Calculated properties

The reaction Ru(cymene)(chd) → Ru(cymene)* + chd* (Ru(cymene)(chd) = (1,3-cyclohexadiene)(p-cymene)ruthenium) at a full inhibitor layer of bis(dimethylamino)dimethylsilane (bound by SiMe2(NMe2)2 → SiC4H12N* + C2H6N*; 1.1 per nm²), less one molecule per cell, on bare TiN(100) (1.78 nm² cell, gas at 10 Pa) was studied in transition-state theory on optB88-vdW//r2SCAN+rVV10 (remark: not checked against measurements; with estimated vibrations), where its base-10 logarithm of the per-site net rate in s⁻¹ at 150 °C, assuming no competing reactions equals 0.7, its base-10 logarithm of the per-site net rate in s⁻¹ at 250 °C, assuming no competing reactions equals 1.4 and its base-10 logarithm of the per-site net rate in s⁻¹ at 350 °C, assuming no competing reactions equals 0.8.
The reaction Hf(NMe2)4 → HfC8H24N4(H)* (in which the surface's O-H bond parts, with what it took from the surface in brackets; Hf(NMe2)4 = tetrakis(dimethylamido)hafnium) at a full inhibitor layer of benzoic acid (bound by PhCOOH + OH* → C7H5O2* + H2O; 5.0 per nm²), less one molecule per cell, on amorphous HfO2 with 6.7×10¹⁴ OH/cm² (1.19 nm² cell, gas at 10 Pa) was studied in transition-state theory on optB88-vdW//r2SCAN+rVV10 (remark: not checked against measurements; from a constrained structure, not a true saddle; one patch of a glass that a learned potential made; the product can fall back, so it assumes a further step that takes 1 s; with estimated vibrations), where its base-10 logarithm of the per-site net rate in s⁻¹ at 150 °C, assuming no competing reactions equals -16.9, its base-10 logarithm of the per-site net rate in s⁻¹ at 250 °C, assuming no competing reactions equals -17.6 and its base-10 logarithm of the per-site net rate in s⁻¹ at 350 °C, assuming no competing reactions equals -18.1.